First-principles data

alpha-cristobalite SiO2 (101) surface carrying 4.9 × 10¹⁴ single silanols/cm², band of the Si-O stretch of OH bonded to Si (one mode per cell) at the reacting site after the step O-SiMe3* + GaMe3 → O-GaMe2* + SiMe4 (earlier: SiMe3(NMe2) binds at O-H and loses NMe2 as HNMe2), computational cell 1.6 nm² in area
functional: r²SCAN+rVV10
remark: the product may have lower forms
average bond length for the stretching mode: 1.627 angstrom
Cartesian interatomic force constant along the bond: 26.4 eV/Å²
participation of the named motion in the band: 79 %

uncovered (0001) face of ruthenium, band of the C-C stretch of CH3 bonded to C (the 2nd highest in wavenumber of 3 such; 2 modes per cell) at the reacting site after the step Cu(acac)2 → Cu(acac)* + acac*, computational cell 1.0 nm² in area
functional: r²SCAN+rVV10
remark: the product may have lower forms
average bond length for the stretching mode: 1.506 angstrom
Cartesian interatomic force constant along the bond: 17.7 eV/Å²
participation of the named motion in the band: 56 %

hydroxylated monoclinic HfO2(-111), with 2.3 terminal OH and 2.3 bridging OH per nm², band of the O-H stretch of OH bonded to two Hf (one mode per cell) at the reacting site after the step O-MoF5* + H2O → O-MoF4(OH)* + HF (earlier: MoF6 binds at O-H and loses F as HF), 1.3 nm² cell
functional: r²SCAN+rVV10
remark: other bonds also changed, which the equation doesn't show; the product may have lower forms
average bond length for the stretching mode: 0.960 angstrom
Cartesian interatomic force constant along the bond: 50.5 eV/Å²

a-InGaZnO4 (6.9 OH/nm²), band of the C-C stretch of CH3 bonded to C (mixed with the rock of CH3 bonded to C; the 2nd highest in wavenumber of 3 such; one mode per cell) at the reacting site before the step O-H* + O-SiH2(NHtBu)* → (O)2SiH2* + tBuNH2 (earlier: SiH2(NHtBu)2 binds at O-H and loses NHtBu as tBuNH2), computational cell 1.2 nm² in area
functional: rev-vdW-DF2
remark: one small patch, and a learned potential made the glass
average bond length for the stretching mode: 1.537 angstrom